Computed values

rev-vdW-DF2//r2SCAN+rVV10 gives tBuNH2 adsorbed on amorphous HfO2 with 6.7 OH per nm² (coverage 0.84 per nm², intact) (remark: not checked against measurements; one small patch, and a learned potential made the glass) an adsorption energy, negative when adsorption is favourable of -1.19 eV. HSE predicts that Ga,F-codoped polar orthorhombic ZrO<sub>2</sub> (Pca2₁) with Ga on 3.12% of cation sites and F on 1.56% of anion sites (stress-free, one quasi-random Zr31GaO63F cell, single domain, axis 1 the long one and 3 along the polarization as counted from fluorite) (remark: not checked against measurements) has an elastic stiffness coefficient c44 (Voigt notation) of 84 GPa, an elastic stiffness coefficient c55 (Voigt notation) of 74 GPa and an elastic stiffness coefficient c66 (Voigt notation) of 114 GPa.